Calculated properties

According to PBEsol, the band of the rock of CH3 bonded to N (mixed with the antisymmetric N-C stretch of CH3 bonded to N; the 3rd highest in wavenumber of 3 such; one mode per cell) at the reacting site after the step SiMe3(NMe2) → SiMe3* + NMe2* on bare (-111) surface of monoclinic ZrO2 (1.3 nm² cell) (remark: such values missed their lab check in r2SCAN+rVV10; the product may have lower forms) has a harm. freq. of 1009 cm-1.

At the r²SCAN+rVV10 level, the reaction Al(CH3)3(g) → Al(CH3)2* + CH3* (dissociative adsorption; the two halves go to neighbouring atoms of two dimers in one row) at whichever two nearby dimer atoms give the lowest path (bare Si and bare Si) on bare Si(001)-2×1 (2.36 nm² cell) (remark: its k-points omit Γ, so the gap may be too wide) shows an ε_HOMO of the starting slab relative to the vacuum level of -5.35 eV and a lowest unoccupied eigenvalue of the slab prior to the step (E_vac = 0) of -4.77 eV.

At the binary-encounter-Bethe (BEB) theory on G0W0 levels//ωB97X-D3(BJ) level, gaseous FeCl2 (name: iron dichloride) (remark: not checked against measurements) shows a total electron-impact ionization cross section at 12 eV of 0.0692 Å², a total electron-impact ionization cross section at 15 eV of 1.48 Å², a total electron-impact ionization cross section at 20 eV of 3.92 Å², a total electron-impact ionization cross section at 30 eV of 7.06 Å², a total electron-impact ionization cross section at 50 eV of 9.58 Å² and a total electron-impact ionization cross section at 70 eV of 10.1 Å².

At the LAK on r²SCAN geometries level, an O atom (bonded to 2 Ga and 1 Zn; 2.64 Å from the defect) at interstitial H (charge -1; as a hydroxyl; nearest metals Zn at 2.4 Å, Zn at 2.5 Å, Zn at 2.5 Å, Ga at 2.5 Å and Zn at 2.9 Å) in amorphous phase of In-Ga-Zn-O with 1:1:2 cation stoichiometry (remark: such values missed their lab check; a learned potential made the glass; it may ionize in a larger cell; metals trap two of the electrons, and in HSE06 such forms are almost never as stable as charge +1) shows a ¹⁷O quadrupolar coupling constant C_Q of 5.14 MHz.

According to r²SCAN with HSE06 band edges, a platinum substitutional on hafnium in ZrHfO4 (space group P21) (an ordered alloy) (remark: such peaks were too low in GaN) has an emission peak energy for radiative electron capture in charge state 0 of 1.25 eV.

According to DD-r²SCAN, a complex of a magnesium substitutional on hafnium and a titanium substitutional on hafnium in monoclinic HfO2 (space group P21/c) (net spin 1 μB at charge -1 and 0 μB at charge -2) (remark: one charge is never the lowest (negative U); such values missed their lab check) has a vertical PL energy, conduction band electron captured by the defect at q = -1 of 3.54 eV.

At the r2SCAN level, interstitial iridium diffusion in Zr (space group P63/mmc) (remark: this method missed its lab check; a lower path may be missing) shows a highest transition-state energy, with the substitutional dopant as the zero of energy of 1.07 eV.

At the r2SCAN level, In on Al's site near the interface of Al2O3 on As-terminated In0.5Ga0.5As(001) (0.2 Å into the amorphous Al2O3 from interface 1, the upper As-terminated (001) face of In0.5Ga0.5As against Al2O3, at a site bonded to 1 As + 4 O) (remark: one site in one model; includes a wider rearrangement of the stack; not converged with the cell's size; the same calculation in HSE06 missed its lab check) shows an effective U for charge state -1 of 0.22 eV.

According to LAK on r²SCAN geometries, an O atom (bonded to 1 In and 2 Ga; 3.09 Å from the defect) at an O vacancy (charge 0; the missing O was bonded to 4 Ga; nearest metals Ga at 1.9 Å, Ga at 1.9 Å, Ga at 2.4 Å, Ga at 2.8 Å and Ga at 3.1 Å) in amorphous In-Ga oxide (In:Ga = 1:5) (remark: such values missed their lab check; a learned potential made the glass; includes a lasting rearrangement of the glass) has a ¹⁷O quadrupolar coupling constant C_Q of 4.80 MHz.

At the rev-vdW-DF2 on r²SCAN+rVV10 geometries level, the reaction La-O + H2O → La-OH + H-O of one molecule with one La-O bond in amorphous phase of La2Hf2O7 (at the bond with the lowest transition state found) (remark: barely checked against measurements; a learned potential made the glass; probably about 0.2 eV too low, to judge by coupled cluster on molecules; the search is unsure in glasses with a metal; the attacked bond doesn't fully break) shows a transition-state energy above the molecule's lowest state beside the bond of 0.07 eV.

According to HSE06 ΔSCF on r²SCAN geometries, a complex of a nitrogen substitutional on phosphorus and phosphorus on the indium site in zinc-blende InP (charge 0, atom: In with 1 N at 2.12 Å and 3 P at 2.58 to 2.61 Å, 2.1 Å from the defect) (remark: such values missed their lab check, which had only other elements; one k-point can split like atoms by about 0.3 eV) has a ΔBE(In 3d) vs. defect-free bulk of -0.33 eV.

At the PBEsol on rescaled r²SCAN geometries level, a free-standing [111] nanowire (d = 0.96 nm) of AlOs (space group Pm-3m) (28 atoms per repeat, as Al14Os14, 300 K, current along the wire) (remark: not checked against measurements; functionals differ widely on its moments) shows a ballistic conductance of 6.90 G₀, a ballistic electrical conductance divided by cross-section area of 0.737 ×10¹⁵ S/m², a per-area ballistic conductance ratio (G/A)/(G/A)_bulk of 0.529, a conductivity ratio σ/σ_bulk assuming equal, constant relaxation times of 0.155 and a ratio of majority-spin to total ballistic conductance of 46 %.